F on O's site next to Sc on Mg's site in MgO [Fm-3m] (charge 0, spin 1, about Cs symmetry, nucleus: Mg with 5 O at 2.03 to 2.14 Å, 2.93 Å from the atom with the most spin, mean of 2 alike) was studied in DD-PBE0 on HSE06 geometries (remark: the ground state is unsure), where its magnesium-25 quadrupole coupling constant eQV_zz/h equals -3.63 MHz and its net spin within the atom's Voronoi cell equals 0.189 electrons.

Magnesium incorporated on the aluminum sublattice complexed with carbon incorporated on the aluminum sublattice in corundum (aluminum oxide) (charge +1, spin 1/2, about C1 symmetry, nucleus: Mg with 6 O at 1.94 to 2.27 Å, part of the defect, 1.96 Å from the atom with the most spin) was studied in HSE06, where its magnesium-25 quadrupole coupling constant eQV_zz/h equals 7.58 MHz, its η_EFG equals 0.57, its net spin within the atom's Voronoi cell equals -0.002 electrons, its atomic s spin population ρs (PAW sphere) equals -0.001 electrons and its p-projected spin magnetization within the atom's PAW sphere equals -0.001 electrons.